With r²SCAN, we obtain for Rb3KIn4Sb4H4 (R3m) a formation energy of -0.39 eV per atom.
Calculations on Mo2Co2IrSi4 (molybdenum cobalt iridium silicide) (Cm, monoclinic) with BEEF-vdW (remark: doubtful: it includes the strain energy of another functional's geometry) yield a formation energy of -0.27 eV per atom.
Calculations on BiYO3 (bismuth yttrium oxide) (Pna2_1, orthorhombic) with rSCAN (remark: doubtful: it includes the strain energy of another functional's geometry) yield a formation energy of -2.61 eV per atom.
With TM, we obtain for Au4Ag3In2 intermetallic (C2/m, monoclinic) (remark: doubtful: it includes the strain energy of another functional's geometry) a formation energy of -0.14 eV per atom.